Calculated properties

According to r2SCAN, LiGaSSe (space group I212121) (-3% biaxial strain in the (010) plane, other dimensions held) (remark: without LO-TO splitting) has a highest Γ-point phonon frequency of 420 cm⁻¹.
At the SG4 level, Hf2ZrRh (space group P4/mmm) (+0.8% uniaxial strain along [110]) (remark: without LO-TO splitting) shows a highest Γ-point phonon frequency of 188 cm⁻¹.
According to PBEsol, ZnPb3S3Se (space group R3m) (on the lattice of SnPb3S3Se) (remark: doubtful: a control may not isolate what it is meant to, or may not be quite as described; without LO-TO splitting) has a highest Γ-point phonon frequency of 221 cm⁻¹.
At the PBEsol level, GeSi6C (space group P3m1) (remark: without LO-TO splitting) shows a highest Γ-point phonon frequency of 630 cm⁻¹.
At the PBEsol level, zinc oxide (ZnO) (space group P63mc) (remark: without LO-TO splitting) shows a highest Γ-point phonon frequency of 542 cm⁻¹.
At the PBEsol level, Ta2VCo2Mo (space group C2/m) (remark: without LO-TO splitting) shows a highest Γ-point phonon frequency of 347 cm⁻¹.
At the r2SCAN level, Ca2Pt2Ga (space group Immm) (on the lattice of Ca2Pt2Sn) (remark: without LO-TO splitting) shows a highest Γ-point phonon frequency of 199 cm⁻¹.
According to PBEsol, Cd5Se3Te2 (space group Imm2) (remark: without LO-TO splitting) has a highest Γ-point phonon frequency of 190 cm⁻¹.
According to HSE06, Zr2Si2TeSe (space group P4mm) (+1% biaxial strain in the (110) plane) (remark: without LO-TO splitting) has a highest Γ-point phonon frequency of 347 cm⁻¹.
At the HSE06 level, MgYAlSn2 (space group P3m1) (on the lattice of MgYAlGe2) (remark: without LO-TO splitting) shows a highest Γ-point phonon frequency of 326 cm⁻¹.
According to PBEsol, InGaPAs (space group P3m1) (+1.6% biaxial strain in the (10-10) plane) (remark: without LO-TO splitting) has a highest Γ-point phonon frequency of 341 cm⁻¹.
At the PBEsol level, TiVGe (space group I4/mmm) (+1% uniaxial strain along [100], other dimensions held) (remark: without LO-TO splitting) shows a highest Γ-point phonon frequency of 320 cm⁻¹.
According to r2SCAN, CsKWO2F4 (space group Cm) (-1.5% biaxial strain in the (001) plane) (remark: without LO-TO splitting) has a highest Γ-point phonon frequency of 880 cm⁻¹.
At the r2SCAN level, YAl3N4 (space group I-42m) (on the lattice of YGa3N4) (remark: without LO-TO splitting) shows a highest Γ-point phonon frequency of 634 cm⁻¹.
At the PBEsol level, TaO2F (space group Imma) (remark: without LO-TO splitting) shows a highest Γ-point phonon frequency of 1032 cm⁻¹.
At the PBEsol level, silver dicyanamide (AgC2N3) (space group Pnma) (-1% biaxial strain in the (001) plane) (remark: without LO-TO splitting) shows a highest Γ-point phonon frequency of 2337 cm⁻¹.
According to PBEsol, Rb3LuCl6 (space group R-3) (remark: without LO-TO splitting) has a highest Γ-point phonon frequency of 268 cm⁻¹.
According to PET-OMat-S (machine-learned potential), Hf2MoAu (space group P4/mmm) (remark: without LO-TO splitting) has a highest Γ-point phonon frequency of 193 cm⁻¹.
According to r2SCAN+D3(BJ), 2H-niobium diselenide (space group P63/mmc) (remark: without LO-TO splitting) has a highest Γ-point phonon frequency of 301 cm⁻¹.
At the PBEsol level, palladium selenate (PdSeO4) (space group C2/c) (remark: without LO-TO splitting) shows a highest Γ-point phonon frequency of 803 cm⁻¹.
At the MACE-MPA-0 (machine-learned potential) level, MgPt6Sn (space group P4/mmm) (remark: without LO-TO splitting) shows a highest Γ-point phonon frequency of 266 cm⁻¹.
According to HSE06+D3(BJ), antimony tribromide (SbBr3) (space group P-1) (at 3 GPa) (remark: without LO-TO splitting) has a highest Γ-point phonon frequency of 212 cm⁻¹.
At the PET-MAD-S 1.6 (machine-learned potential) level, Cd5SSe3Te (space group R3m) (remark: without LO-TO splitting) shows a highest Γ-point phonon frequency of 271 cm⁻¹.
At the LDA level, Ge2STe (space group R3m) (at 2 GPa) (remark: without LO-TO splitting) shows a highest Γ-point phonon frequency of 214 cm⁻¹.
At the PET-OMat-S (machine-learned potential) level, V2NbC2 (space group C2/c) (remark: without LO-TO splitting) shows a highest Γ-point phonon frequency of 710 cm⁻¹.
According to PET-OMAD-S (machine-learned potential), Ru2CuAl3 (space group Cmmm) (at 7.5 GPa) (remark: without LO-TO splitting) has a highest Γ-point phonon frequency of 417 cm⁻¹.
According to HSE06, Ag2CoAl3 (space group P4/mmm) (remark: without LO-TO splitting) has a highest Γ-point phonon frequency of 377 cm⁻¹.
According to LDA, KIF2 (space group P63/mmc) (remark: without LO-TO splitting) has a highest Γ-point phonon frequency of 484 cm⁻¹.
At the PBEsol level, Li2HgSnSSe3 (space group Cm) (remark: without LO-TO splitting) shows a highest Γ-point phonon frequency of 388 cm⁻¹.
At the PBEsol level, Cd3Hg2SeTe4 (space group R3m) (-0.8% biaxial strain in the (10-10) plane) (remark: without LO-TO splitting) shows a highest Γ-point phonon frequency of 165 cm⁻¹.
According to HSE06, MgAlGaSnAs4 (space group I-4) (at 1 GPa) (remark: without LO-TO splitting) has a highest Γ-point phonon frequency of 344 cm⁻¹.
According to MACE-MPA-0 (machine-learned potential), TaIrAuNi (space group I-4m2) (remark: without LO-TO splitting) has a highest Γ-point phonon frequency of 181 cm⁻¹.